{"formula": "the aqueous oxidation of the Si-Si bond of SiH(OSiH3)(SiH3)-SiH3 (a cluster model of silicon's native oxide) by H2O2 with F⁻", "case": "3 further explicit waters, etchant at 1 mol/L, its parts already together, multistep oxidation", "xc": "ωB97M-V/SMD//B3LYP-D4", "remark": "this method missed its lab check; the change with temperature is unreliable", "free energy of activation ΔG_act (80 °C, max. rise from reactants or any prior minimum) [kJ mol⁻¹]": 86.7, "log10 k (Eyring, per bond, k in s⁻¹, 80 °C, 1 M preassociated etchant)": 0.0}
{"formula": "reaction in which H2O2 in water oxidizes the germanium–silicon bond of the SiGe model cluster Ge(SiH3)2(OH)-SiH3", "case": "1 M etchant, +3 explicit H2O, multi-step oxidation", "xc": "ωB97M-V/SMD//B3LYP-D4", "remark": "this method missed its lab check; the change with temperature is unreliable; ωB97M-V's barriers for Ge and SiGe are far above those from measured etch rates", "free energy of activation ΔG_act (80 °C, max. rise from reactants or any prior minimum) [kJ mol⁻¹]": 93.5, "lg(k/s⁻¹) per bond from Eyring theory at 80 °C and c(etchant) = 1 mol/L": -1.0}
{"formula": "wet-chemical scission of the hafnium silicate model compound SiF3–OHf(OH)3 at its Si–O linkage by F⁻ in aqueous medium", "case": "3 extra explicit H2O, [etchant] = 1 M, associative pathway", "xc": "ωB97M-V/SMD//B3LYP-D4", "remark": "this method missed its lab check; the change with temperature is unreliable; the metal has fewer neighbors than in many solids, so may react far more easily than its film; the metal may hold too few waters; forms with a further bridge, which can be much lower, were left out", "free energy of activation ΔG_act (80 °C, max. rise from reactants or any prior minimum) [kJ mol⁻¹]": 43.5, "lg(k/s⁻¹) per bond from Eyring theory at 80 °C and c(etchant) = 1 mol/L": 6.4}
{"formula": "Si-Si bond-cleavage reaction of SiF3-SiH2PH2 with OH⁻ in aqueous medium (P-doped Si cluster model)", "case": "3 extra explicit H2O, [etchant] = 1 M, associative pathway", "xc": "ωB97M-V/SMD//B3LYP-D4", "remark": "this method missed its lab check; the change with temperature is unreliable", "free energy of activation ΔG_act (80 °C, max. rise from reactants or any prior minimum) [kJ mol⁻¹]": 68.6, "lg(k/s⁻¹) per bond from Eyring theory at 80 °C and c(etchant) = 1 mol/L": 2.7}